DFT results

[r²SCAN] NaSr4GdAg6(AsO4)6 (P-1): volumetric mass density = 5.39 g cm⁻³, energy above the convex hull of competing phases = 42 meV/atom, cohesive energy = 4.51 eV atom⁻¹
[r²SCAN] rhombohedral AlNdO₃: volumetric mass density = 6.87 g cm⁻³, energy above the convex hull of competing phases = -74 meV/atom [experiment: density 7030 kg/m³, or 7.03 g/cm³]
[r²SCAN+rVV10] K2Si7As6 (C2/m): volumetric mass density = 3.11 g cm⁻³, energy above the convex hull of competing phases = 36 meV/atom, cohesive energy = 3.86 eV atom⁻¹
[r²SCAN] tetragonal AlPd₄Sr (P4/mmm): volumetric mass density = 8.73 g cm⁻³, energy above the convex hull of competing phases = 105 meV/atom, cohesive energy = 4.27 eV atom⁻¹, Fermi-level density of states = 0.36 per eV per atom
[r²SCAN] rhombohedral ordered WTe₀.₅Se₁.₅ (R3m): volumetric mass density = 8.68 g cm⁻³, energy above the convex hull of competing phases = 20 meV/atom, cohesive energy = 4.77 eV atom⁻¹
[r²SCAN+U+rVV10] triclinic CuN₂O₆ (P1̄): volumetric mass density = 2.79 g cm⁻³, energy above the convex hull of competing phases = 24 meV/atom
[r²SCAN+rVV10] orthorhombic CdK₂O₂ (Pbcn): volumetric mass density = 3.95 g cm⁻³, energy above the convex hull of competing phases = -20 meV/atom, cohesive energy = 3.11 eV atom⁻¹
[r²SCANh] Zn8Ta7O24(NSO3) (Pm): volumetric mass density = 6.53 g cm⁻³, energy above the convex hull of competing phases = 130 meV/atom
[r²SCAN+rVV10] monoclinic CdGaLiS₃ (Cc): volumetric mass density = 3.69 g cm⁻³, energy above the convex hull of competing phases = 10 meV/atom, cohesive energy = 3.57 eV atom⁻¹
[r²SCAN] orthorhombic CdMnPt (Imm2): volumetric mass density = 12.10 g cm⁻³, energy above the convex hull of competing phases = 98 meV/atom, cohesive energy = 3.73 eV atom⁻¹, Fermi-level density of states = 0.28 per eV per atom
[r²SCAN] monoclinic B₄C₂N₃Na (C2/c): volumetric mass density = 1.90 g cm⁻³, energy above the convex hull of competing phases = 15 meV/atom, cohesive energy = 6.43 eV atom⁻¹
[r²SCAN] orthorhombic ordered Cu₂Cd₀.₅Zn₀.₅GeO₄ (Pbcm): volumetric mass density = 6.26 g cm⁻³, energy above the convex hull of competing phases = 35 meV/atom, cohesive energy = 4.26 eV atom⁻¹
[r²SCAN] tetragonal AlF₄SSc (P4/mmm): volumetric mass density = 3.00 g cm⁻³, energy above the convex hull of competing phases = 40 meV/atom, cohesive energy = 5.52 eV atom⁻¹
[r²SCAN+rVV10] Sr3Po2Br2 (R-3m): volumetric mass density = 5.40 g cm⁻³, energy above the convex hull of competing phases = 19 meV/atom, cohesive energy = 3.98 eV atom⁻¹
[r²SCAN+rVV10] orthorhombic AcNbO₄ (Pnma): volumetric mass density = 7.41 g cm⁻³, cohesive energy = 7.12 eV atom⁻¹
[HSE06] Ba3Hf2TaNbO12 (Cmme): volumetric mass density = 7.51 g cm⁻³, energy above the convex hull of competing phases = 24 meV/atom